orthorhombic SrPdGa$_4$ (space group Pmma) was studied in DFT-r2SCAN, where its imaginary part of the interband dielectric function at 0.5 eV equals 37, its imaginary part of the interband dielectric function at 0.75 eV equals 31, its imaginary part of the interband dielectric function at 1 eV equals 34, its imaginary part of the interband dielectric function at 1.25 eV equals 42, its imaginary part of the interband dielectric function at 1.5 eV equals 37 and its imaginary part of the interband dielectric function at 2 eV equals 27.
Within r²SCAN+rVV10, Rb2LiEuBr6 (space group Fm-3m) is found to have an electron density-of-states effective mass of 5.3 m₀, an effective conduction band density of states (300 K) of 3.1e+20 cm^-3, a spacing of the two lowest conduction bands in the spin channel of the CBM of 4.16 eV, a m$_h$ of 2.0 m₀, a hole DOS effective mass of 5.2 m₀ and an effective density of states in the valence band at 300 K of 3e+20 cm^-3.
orthorhombic Ti$_2$IrCu (space group Cmcm) was studied in DFT-r2SCAN, where its shortest Ti–Cu distance equals 2.61 angstrom and its shortest Ti–Ir distance equals 2.62 angstrom.
Within DFT-r2SCAN, HfBe (space group Cmcm) is found to have a formation energy from the elements of -0.10 eV/atom.